Simulation summary

Compound & Case & Theory & Remark & Mean Ba ECoN & Average nearest-neighbor bond length of Ba [angstrom] & Mean Bader charge q$_B$ of barium [e] & Shortest Ba–V_O distance [angstrom] & Mean per-bond change in bond vector at large distances from the dopants [angstrom] \\
\hline
substrate-free HfO$_2$ film 6 cation layers thick, cut parallel to the (101) plane of the tetragonal P42/nmc crystal & bare slab, Ba-doped in the central layers, 1 Hf replaced and 1 O removed per 45 Å² cell, indexed to a 3.6 × 3.6 × 5.2 Å cell & r2SCAN+rVV10 & not checked against measurements; includes the doped film's leaving its phase & 8.0 & 2.580 & 1.54 & 4.13 & 0.54 \\